crystal, symmetry, theory, calculated E_gap [eV]
Zr6Cu5Zn, Immm, DFT-r2SCAN, 0.00
trigonal In6Pd2Rh, "P-3m1, trigonal", DFT-r2SCAN, 0.00
trigonal Mn2CuRbCl8, "P-3, trigonal", r2SCAN+U+rVV10, 0.23
monoclinic Fe3K4F12, "C2/m, monoclinic", DFT-HSE06, 2.15
tetragonal MgLaCa, "P4/nmm, tetragonal", DFT-r2SCAN, 0.00
Nb6Mo5Zn, Immm, DFT-r2SCAN, 0.00
Zn4Se3S, P-43m, DFT-HSE06, 2.59
monoclinic Ag2SiF7, "C2/c, monoclinic", r2SCAN+rVV10, 0.41